Y3Co7B2 (P6_3/mmc) by DFT-PBE -> a-axis length 5.062 angstrom, cell length c 14.14 angstrom